Simulation summary

Q: What does r2SCAN meta-GGA give for NiAgCu₃ (Imm2) (+3% biaxial strain in the (001) plane, other dimensions held)?
A: The mean nearest-neighbour distance is 2.544 angstrom, the shortest Ag–X distance (X in the first shell) is 2.717 angstrom and the longest center-to-vertex distance in the Ag coordination polyhedron is 2.868 angstrom.

Q: What does r2SCAN meta-GGA give for Ta₃Cr (P4/mmm) (on the lattice of Ta3W)?
A: The mean nearest-neighbour distance is 2.830 angstrom and the average Cr-site bond length (8 nearest neighbors) is 2.830 angstrom.

Task: estimate the r2SCAN meta-GGA result for LiO₈ (C2) (-1.6% biaxial strain in the (001) plane) (remark: doubtful).
Answer: mean nearest-neighbour distance 1.318 angstrom, shortest O–X distance (X in the first shell) 1.207 angstrom and longest center-to-vertex distance in the O coordination polyhedron 1.232 angstrom

Q: What does r2SCAN meta-GGA give for WV₂ (Fd-3m) (on the lattice of TaV2)?
A: The mean nearest-neighbour distance is 2.657 angstrom and the average W-site bond length (16 nearest neighbors) is 2.979 angstrom.

Task: estimate the r2SCAN meta-GGA result for Sc6TaSbO2 (Fm-3m) (on the lattice of Sc6TaNbO2).
Answer: mean nearest-neighbour distance 2.395 angstrom and average Sb-site bond length (12 nearest neighbors) 3.127 angstrom

Q: What does r2SCAN meta-GGA give for δ′-Ti₂N (I4₁/amd) (+2% biaxial strain in the (001) plane, other dimensions held)?
A: The mean nearest-neighbour distance is 2.043 angstrom, the shortest N–X distance (X in the first shell) is 2.043 angstrom and the longest center-to-vertex distance in the N coordination polyhedron is 2.113 angstrom.

Task: estimate the r2SCAN meta-GGA result for ZrCr₂ (Fd-3m) (on the lattice of TaCr2).
Answer: mean nearest-neighbour distance 2.578 angstrom and average Zr-site bond length (16 nearest neighbors) 2.890 angstrom

Task: estimate the r2SCAN meta-GGA result for Mo3Nb (Cmcm) (on the lattice of Ta3Nb).
Answer: mean nearest-neighbour distance 2.849 angstrom and average Mo-site bond length (8 nearest neighbors) 2.860 angstrom

Task: estimate the GGA-PBEsol result for BaLi₃ (Pmmm) (on the lattice of BaMg3).
Answer: mean nearest-neighbour distance 3.202 angstrom and mean distance between the Li site and its first-shell neighbors 3.388 angstrom

Q: What does GGA-PBEsol give for GaAl₆P₄As₃ (R3m) (+2% biaxial strain in the (11-20) plane, other dimensions held)?
A: The mean nearest-neighbour distance is 2.419 angstrom, the shortest Al–X distance (X in the first shell) is 2.403 angstrom and the longest center-to-vertex distance in the Al coordination polyhedron is 2.497 angstrom.

Task: estimate the r2SCAN meta-GGA result for GaAl₂P₂Sb (I-4m2) (-3.6% uniaxial strain along [001], other dimensions held).
Answer: mean nearest-neighbour distance 2.408 angstrom, shortest Sb–X distance (X in the first shell) 2.573 angstrom and longest center-to-vertex distance in the Sb coordination polyhedron 2.573 angstrom

Task: estimate the r2SCAN meta-GGA result for Al₅N₂As₃ (R3m) (on the lattice of Ga5N2As3).
Answer: mean nearest-neighbour distance 2.142 angstrom and mean distance between the Al site and its first-shell neighbors 2.239 angstrom